Simulation summary

When Fe₅Ni₃ in Fmmm, orthorhombic is calculated with r2SCAN, the interband part of Im ε(ω) at a photon energy of 3 eV is 15 and the interband part of Im ε(ω) at a photon energy of 5 eV is 5.7. When VPt₆Ag in P4/mmm, tetragonal is calculated with r2SCAN, the max. atomic-sphere spin moment ms is 1.17 μ_B. We ran r2SCAN on V2Pt3Zn in P4/mmm and found that its V/N is 14.3 Å³ per atom. When CaNi₂Al₃ in P6/mmm, hexagonal is calculated with r2SCAN, the interband part of Im ε(ω) at a photon energy of 0.5 eV is 119, the interband part of Im ε(ω) at a photon energy of 0.75 eV is 66, the interband part of Im ε(ω) at a photon energy of 1 eV is 37, the interband part of Im ε(ω) at a photon energy of 1.25 eV is 23, the interband part of Im ε(ω) at a photon energy of 1.5 eV is 15 and the interband part of Im ε(ω) at a photon energy of 2 eV is 9.3. We ran r2SCAN on CrMn6Ga3 in P21/m and found that its E_form is -0.14 eV/atom. We ran r2SCAN on Y₂IrAgC in P4/mmm, tetragonal and found that its total DOS at the Fermi energy calculated with SOC is 0.30 per eV per atom. When CoAsTe in P2₁/c, monoclinic is calculated with r2SCAN, the second-order elastic constant C11 is 226 GPa, the second-order elastic constant C12 is 47.0 GPa, the second-order elastic constant C13 is 50.6 GPa, the second-order elastic constant C22 is 267 GPa, the second-order elastic constant C23 is 43.5 GPa and the second-order elastic constant C33 is 238 GPa. When Sc₂ZnSn₂ in P4/mbm, tetragonal is calculated with r2SCAN, the density of states at the Fermi level is 0.37 per eV per atom.